Formula & Space group & System & Functional & Remark & Result \\
\hline
gallium aluminum arsenide (Ga$_5$AlAs$_6$) & P3m1, #156 & Zn dopant on a Ga site (Zn$_{Ga}$) (site 3 of 5), 1 in 20 & PBE+D3 & doubtful & net spin moment of the cell 0.308 μB; largest spin moment on one atom 0.047 μB \\
CsRbCd2F6 & Fm-3m & - & PET-MAD-S 1.6 (machine-learned potential) & - & energy of formation -2.74 eV/atom \\
ordered ZnS$_{0.5}$Se$_{0.5}$ & P3m1, #156 & P dopant on a Se site (P$_{Se}$) (site 3 of 3), 11.1% P & r²SCAN & - & lattice constant a 3.885 Å; lattice constant c 19.23 Å; mean distance from the doped site to its 4 nearest neighbours 2.306 Å; change in volume per atom -0.879 % \\
TiS & P63/mmc & (10-10) surface, 8.3 Å film & GGA-PBE & - & work function 3.91 eV \\
CoC2N2S2 & C2/m & sheet, 2 layers & rev-vdW-DF2 & - & largest spin moment on one atom 0.772 μB \\
anatase iridium dioxide & I4$_1$/amd, #141 & neutral interstitial N atom (N$_{i}$), 30-atom cell, O-rich & r²SCAN & doubtful & defect formation energy 2.10 eV \\
hcp gold & - & neutral interstitial C atom (C$_{i}$), 36-atom cell & GGA-PBEsol & doubtful & density of states within about 0.4 eV of the Fermi level 0.248 states/eV per atom \\
ordered PdSn$_{0.5}$Ge$_{0.5}$ & Pmn2$_1$, #31 & - & GGA-PBE & - & density of states within about 0.2 eV of the Fermi level 0.234 states/eV per atom \\
Hf$_3$SSe$_5$ & P3m1, #156 & neutral vacant S site (Va$_{S}$), 63-atom cell, from the pure elements & r²SCAN+rVV10 & doubtful: it includes the strain energy of another functional's geometry & defect formation energy 4.54 eV \\
zirconium tantalum oxide (ZrTaO$_4$) & I4$_1$md, #109 & - & SCAN & - & density of states within about 0.4 eV of the Fermi level 0.431 states/eV per atom \\
rocksalt zirconium monoarsenide & - & neutral vacant As site (Va$_{As}$), 32-atom cell, Zr-rich & SevenNet-0 (machine-learned potential) & - & defect formation energy 0.70 eV \\
AgCl & - & (001) film, about 11 Å thick, with Cu for the outermost Ag & HSE06 & - & calculated smallest direct gap 2.905 eV \\
Si$_3$GeAs$_4$O$_2$ & P1, #1 & - & GGA-PBEsol & - & hole mass (harmonic mean over directions) 0.537 m_e; energy of mixing from Si2As2O and Ge2As2O in the Cmc21 structure -2.231 meV/atom \\
TlScS2 & P63/mmc & neutral S vacancy, under +1% of biaxial strain in the (0001) plane, 32-atom cell & GGA-PBEsol & - & mean outward shift of the defect site's first shell of neighbours 0.112 Å; largest shift of a host atom 0.164 Å \\
ordered GaP$_{0.5}$Sb$_{0.5}$ & P-4m2, #115 & Si dopant on a P site (Si$_{P}$), 1 in 8 & GGA-PBE & - & lattice constant a 4.134 Å; lattice constant c 5.905 Å; mean distance from the doped site to its 4 nearest neighbours 2.446 Å; change in volume per atom 0.139 % \\
ilmenite NiTiO3 & R-3 & (0001) surface, 9.2 Å film & PET-OMat-S (machine-learned potential) & - & surface energy 1.11 J/m2 \\
Mo$_3$WSe$_6$Te$_2$ & - & sheet & r²SCAN & doubtful & ionization energy 5.10 eV \\
ordered HgSe$_{0.5}$Te$_{0.5}$ (110) & Pmc2$_1$, #26 & 3.9 Å film & LDA & - & ionization energy 5.36 eV \\
InSbTe$_3$ & R3m, #160 & neutral Sb self-interstitial (Sb$_{i}$), 35-atom cell, from the pure elements & PET-OMAD-S (machine-learned potential) & doubtful: it includes the strain energy of another functional's geometry & defect formation energy 1.21 eV \\
indium tungsten oxide (In$_2$WO$_6$) & P4$_2$/mnm, #136 & - & PET-OMat-S (machine-learned potential) & - & volume 12.9 Å³/atom \\
InSbSeTe2 & R3m & sheet, 1 layer & rev-vdW-DF2 & doubtful & electron affinity 4.54 eV \\
Si$_3$C (11-20) & R3m, #160 & 9.9 Å film & GGA-PBEsol & - & work function 4.74 eV \\
cesium strontium lead chloride (Cs$_3$SrPb$_2$Cl$_9$) & P-3m1, #164 & - & PBE0 & doubtful: it includes the strain energy of another functional's geometry & energy of mixing from CsPbCl3 and CsSrCl3 in the Pm-3m structure 3.985 meV/atom \\
cobalt zirconium silicide (Co$_2$ZrSi$_2$) & I4/mmm, #139 & Ni dopant on a Co site (Ni$_{Co}$), 1 in 10 & PET-OMat-S (machine-learned potential) & - & substitution energy 0.07 eV \\